Q: What does ωB97M-V/C-PCM//B3LYP-D4 give for the aqueous oxidation of the Si-H bond of Si(SiH3)(NH2)(OH)-H (a cluster model of silicon with nitrogen) by HO2⁻ (3 further explicit waters, etchant at 1 mol/L, multistep oxidation) (remark: this method missed its lab check; probably overstates the barrier, as another protonated group would leave first; B3LYP-D4 and ωB97M-V disagree, so the saddle may be misplaced; probably too high, as this functional overestimates saddles with a long O-O bond)?
A: The free energy of activation ΔG_act (25 °C, max. rise from reactants or any prior minimum, even off-path) is 59.3 kJ/mol and the per-bond log10 TST rate (rate in s⁻¹) for 1 M etchant at T = 25 °C is 2.4.

Task: estimate the LC-ωPBE-D3(BJ)/SMD//B3LYP-D4 result for H₃PO₄ attack on a ScF₂(H₂O)-OSc(OH)₂(H₂O) cluster representing Sc₂O₃ with Sc–O bond rupture in aqueous medium (with 3 more explicit water molecules and 1 mol dm⁻³ etchant, entering group attaches to the metal first, not the most favourable route found) (remark: this method missed its lab check; the metal has fewer neighbors than in many solids, so may react far more easily than its film; the metal may hold too few waters; ωB97M-V's barriers on metals are below measured ones; forms with a further bridge, which can be much lower, were left out).
Answer: effective activation Gibbs energy at 25 °C (maximum rise above the lowest preceding minimum, reactants included) 46.4 kJ/mol